compound; symmetry; method; remark; max. atomic spin moment m_s [Bohr magnetons]
MnCaF₅; C2/c; vdW-DF2; not the ground state; 3.617